At the rev-vdW-DF2//r²SCAN+rVV10 level, the reaction O(surface) + 2 HBr(g) → 2 Br(surface) + H2O(g) on Br-substituted m-WO₃(001), initially bare, with 1.8 O per nm² removed and 2 Br added for each (cell area 1.08 nm²) (remark: not checked against measurements) shows an average reaction energy from zero to this coverage of -0.62 eV and an incremental reaction energy, averaged from 0.9 per nm² up to this coverage of -0.84 eV.
According to HSE06 on r²SCAN geometries, interstitial Ir in amorphous Hf₂Si₂O₅N₂ (charge state 0, averaged over the lowest-energy site in each cell) (remark: not checked against measurements; a learned potential made the glass) has a solution energy with a gas-phase Ir atom as reference of -3.75 eV.
According to harmonic transition-state theory on rev-vdW-DF2, the reaction Ru(PhEt)(chd)* → Ru(cyclo[C(CH2CH2)CHCHCHCHCH])(chd)* + H* on Ru(10-15) precovered with 5.9 O per nm² (1.69 nm² cell, PhEt: ethylbenzene, chd: 1,3-cyclohexadiene) (remark: this method missed its lab check on clean surfaces' barriers; the layer rearranges into a higher form than its reference, and a lower one may exist; the search may have missed a lower arrangement of the layer; may be too fast, as any rise to the separated fragments isn't counted) has a log10 of the reactive sticking coefficient at 300 °C, neglecting site blocking by the layer of 0.0.
According to r²SCAN, beryllium diffusion by exchange with a vacancy in Al₃Ru₂ in I4/mmm (substituting for Ru, as a complex with a vacant Ru site) has a local magnetic moment on Be in the transition state of 0 μ_B, a relaxation volume at the saddle point of 4.3 Å3, a d_min(Be-Al) at the TS of 2.10 Å and a d_min(Be-Ru) at the TS of 2.63 Å.
At the RPBE//rev-vdW-DF2 level, CH₃CH(CH₃)OH(ads) → CH₃C(CH₃)OH(ads) + H(ads) on Mo(110) at a C₆H₆ precoverage of 1.7 nm⁻² (A = 1.75 nm²) (remark: the clean surface's cell may differ in width) shows a change in transition-state energy from the clean surface, with both energies relative to the gas of 0.40 eV.
At the rev-vdW-DF2//r²SCAN+rVV10 level, the etch reaction NiF2(s) + 2 C2H6(g) → Ni(C2H5)2(g) + 2 HF(g) of bulk NiF2 in P42/mnm (remark: only r2SCAN+rVV10 has a lab check's verdict) shows a ΔE_overall per atom removed of 3.70 eV.
According to r²SCAN+rVV10, the reaction Si-O + H2 → Si-H + H-O of one molecule with one Si-O bond in SiO₂ (amorphous, ordinary density, from bond switching) (for one representative 1.6 Å Si–O bond, attacked Si coordinated by 4 O, leaving O by 2 Si, Si–O–Si angle 147°) (remark: the glass is a bond-switching model) has a zero-point shift in the energy of the molecular precursor state at the bond (free gas and empty glass as reference) of 0.02 eV, a ΔZPE‡ relative to the separated gas molecule and glass host of 0.16 eV and a zero-point contribution to the energy of reaction (referenced to the isolated molecule and pristine glass) of 0.25 eV.
At the PBEsol ΔSCF on r²SCAN+rVV10 geometries level, a C atom (in C5O5W; bonded to O and W; one of 5 alike) of the adsorbed product of the step W(CO)6 → W(CO)5* + CO* on clean (111) surface of aluminum (adsorption density 0.91 nm⁻²) (remark: its lab check passed, but had no case like this; the product may have lower forms) shows a C 1s binding energy (referenced to the Fermi level, calibrated to one measured line) of 286.27 eV.
According to harmonic transition-state theory on optB88-vdW//rev-vdW-DF2, the reaction Al(CH3)(Cp)* → Al(CH3)* + (Cp)* on Al-terminated NiAl(100) (remark: the same calculation in rev-vdW-DF2 missed its lab check on barriers; no saddle, as the path falls straight to the products) has a log10(k_rev/s⁻¹) at 300 °C, per site at unit coverages of 1.7.
According to HSE06//r²SCAN+rVV10, Si(100) slab with S surface coverage of 6.8 atoms per square nanometre, built from the bare p(2×2) surface with buckled dimers (cell area 1.18 nm²) (remark: a rebuilt layer, which a real surface needn't reach; r2SCAN+rVV10 missed its lab check on level shifts) has a VBM of the upper half of the slab vs. vacuum of -6.26 eV and a conduction band minimum of the slab's upper half relative to vacuum of -4.62 eV.
According to HSE06, F on O's site next to In on Hf's site in monoclinic HfO2 in P21/c (charge +1, spin 1/2, on the O site with 3 Hf at a mean 2.08 Å, about C1 symmetry, nucleus: O with 2 Hf at 2.14 to 2.26 Å and 1 In at 2.20 Å, with the most spin) has a Np↑ − Np↓ in the atom's PAW sphere of 0.667 electrons.
According to PBEsol, Au solute atom at the [11̄0]-axis Σ11 symmetric tilt CSL boundary on the (113) plane of fcc Cu (one solute per 0.85 nm² of boundary area) (remark: only its sign in r2SCAN was checked against measurements) has a Rice-Wang strengthening energy per solute atom (positive = strengthening, negative = embrittling), solute in its most stable site on either fracture surface of -0.31 eV.
At the ωB97X-D3(BJ) level, the reactant complex of the gas-phase abstraction Rh(EtCp)(CO)2 + OH → Rh(cyclo[C(CH2CH2)CHCHCHCH])(CO)2 + H2O (S = 1/2) shows a ΔS(298 K, 1 bar) relative to separated reactants of -133.4 J/(mol K), a r(Rh–O) for the extra bond linking the two reactants of 2.30 Å, a bond order (Mayer) of the additional Rh···O bonding interaction between the reactants of 0.62, a Hirshfeld charge of the first reactant fragment of 0.34 e and a sum of atomic spin populations over the first reactant of 0.65.
According to r²SCAN+rVV10, a C atom (in C5H7CuO2; bonded to O and 2 C; one of 2 alike) of the adsorbed product of the step Cu(acac)2 → Cu(acac)* + acac* on clean (111) surface of iridium (adsorption density 0.98 nm⁻²) (remark: the product may have lower forms) has a d(C–O) of 1.27 Å, a smallest bonded C–C distance of 1.40 Å, a longest C-C bond distance of 1.50 Å and a Δz above the uppermost heavy atom of the adsorbate-free surface of 4.4 Å.
According to r²SCAN on HSE06 geometries, In_P in ZB indium monophosphide (charge -1, spin 1/2, about Cs symmetry, nucleus: P with 4 In at 2.54 to 2.57 Å, 4.32 Å from the atom with the most spin) (remark: the isotropic part lacks core polarization) has a ³¹P Fermi contact hyperfine constant of 49.1 MHz and an anisotropic part of the ³¹P hyperfine tensor, (A∥ − a_iso)/2 of 13.0 MHz.
At the rev-vdW-DF2 level, an ordered monolayer of the thiol C12H23F3S (R-SH → RS* + H*, R = 12,12,12-trifluorododecyl, H* on a surface anion) on bare SnO₂(110) in the rutile structure (Γ = 2.33 molecules nm⁻², 1/cell) (remark: this kind of calculation missed its lab check; sensitive to the slab's thickness; such tilts were far too large) shows a cant angle of the chains from the surface normal of 64 deg.
According to a mean-field microkinetic model on rev-vdW-DF2 (worse than guessing on published processes), thermal ALD of HfSi on Si-terminated HfSi(210) (axes b < c < a) from Hf(CH3)2Cp2, then SiCl4, then H2 (doses: 10 Pa for 2 s then 100 Pa for 10 s then 100 Pa for 10 s, with 5 s purges) (remark: this model missed its lab check; the model has no sink for the precursor's carbon, so any that stays limits growth; some by-products' volatility is assumed; no growth of HfSi, with solid HfC favoured; that may be false, as this functional puts deposition too far uphill; the amount may depend on the film's assumed reach; not yet steady) has a net areal density of Hf atoms added per cycle at 400 °C of 0.033 atoms/nm² and a net areal density of Si atoms added per cycle at 400 °C of 0.086 atoms/nm².
At the B3LYP-D4/C-PCM level, the first transition state in the aqueous cleavage of the Si-O bond of Si(CH3)2-O in the ring Si(CH3)2O(SiH2O) (a cluster model of a low-k organosilicate) by HF2⁻ (3 further explicit waters, etchant at 1 mol/L, associative path; at this point: Si-F forms and H transfer) shows a length of the Si–O bond to the leaving group of 1.720 Å, a magnitude of the imaginary wavenumber of 75 cm^-1, an interatomic distance r(Si-F) for the developing bond of 2.552 Å and an attack angle relative to the bond to the leaving group of 79 deg.
According to HSE06 ΔSCF on r²SCAN+rVV10 geometries, a C atom (bonded to 3 H and In; C-In 2.19 Å) of intact adsorbed InMe3 on clean (1̄11) face of ZrO₂ in the monoclinic phase (adsorption density 0.75 nm⁻²) (remark: not checked against measurements) has a ΔBE(C 1s) vs. C bonded to 3 H and In in InMe3(g) of -0.82 eV.
According to r²SCAN molecular dynamics, one impact of a neutral 5 eV Cl atom on single WS₂ sheet (0 K slab, normal-incidence trajectory whose line lies 0.49 Å from S at the top and 1.42 Å from W 1.6 Å under the top, taken at the projectile's force maximum) (remark: one trajectory, not a mean) has a force F exerted on the projectile of 12.5 eV/Å, a distance between the projectile and the nearest S atom of 1.72 Å, an instantaneous penetration depth of the projectile from the topmost host atom (negative above it) of -1.46 Å and a projectile kinetic energy of 1.35 eV.
At the RPBE on rescaled r²SCAN geometries level, the V_Si–Cl complex in tantalum disilicide in P6₂22 (Cl coordination: 5 Ta + 7 Si, vacancy E_f included, Cl ref.: HCl with H₂ evolved, Si ref.: pure element) (remark: not checked against measurements) shows an energy of solution ΔE_sol (ZPE not included) of 4.07 eV and an energy of dissolution (r2SCAN ZPVE included) of 4.07 eV.
According to TASK on r²SCAN geometries, the F-43m GaP host with carbon incorporated at 3.12% of the gallium lattice positions (7.7×10²⁰ cm⁻³) (periodically doped with neutral impurities, r2SCAN cell parameters from before doping, excluding SOC) (remark: not checked against measurements) has a calculated mean energy of the in-gap dopant band (minority spin, VBM = 0) of 1.75 eV, a calculated low-energy edge of the spin-minority impurity band (IB) in the forbidden gap, measured from the VB top of 1.34 eV, a calculated E_top − E_VBM of the minority-spin in-gap impurity band of 1.87 eV, a minority-spin (↓) in-gap IB filling of 25 %, a C character of the minority-spin in-gap impurity band of 20 % and an in-gap IB weight on the NN atoms of C (minority spin, ↓) of 35 %.
According to r²SCAN+rVV10//rev-vdW-DF2, the reaction Rh(acac)(CO)2* → Rh(CO)2* + acac* on Rh(211) precovered with 5.6 Al per nm² (1.78 nm² cell, acac: acetylacetonate) (remark: the same calculation in rev-vdW-DF2 missed its lab check on clean surfaces' barriers; it may split as it lands; the barrier may be too high, as the path starts above the reactants' lowest state; the slab's lower magnetic state isn't used; further bonds break past the saddle) has an ETS − EIS, with the adsorbed reactant as initial state of 1.95 eV.
According to HSE06 ΔSCF on r²SCAN geometries, interstitial Ru in wurtzite GaN in P63mc (charge 0, atom: N with 1 Ru at 1.82 Å and 2 Ga at 1.85 to 1.92 Å, 1.8 Å from the defect) (remark: such values missed their lab check; the ground state's spin is unsure) has an EB(N 1s) − EB(N 1s, perfect crystal) of -0.73 eV.